Calculated properties

With OFR2, we obtain for Sr2LuBiO6 (space group Fm-3m) a me* of 0.29 m_0.

Calculations on CdZn3O2SeS (space group No. 1) with r²SCAN yield a me* of 0.14 m_0.

With WC, we obtain for Cu2B2SSe3 (space group No. 5) a me* of 0.43 m_0.

With r²SCAN, we obtain for AlGaSc2N4 (space group No. 82) a me* of 1.78 m_0.

With HISS, we obtain for Hg2PbSSe2 (space group P3m1) a me* of 0.15 m_0.

Calculations on Al2Au2SeS3 (space group No. 1) with PBEsol yield a me* of 0.27 m_0.

With PBEsol, we obtain for Ga3Al4P3As4 (space group R3m) (remark: doubtful) a me* of 0.12 m_0.

With r²SCAN, we obtain for SrRa2SeS2 (space group No. 15) (remark: doubtful) a me* of 0.44 m_0.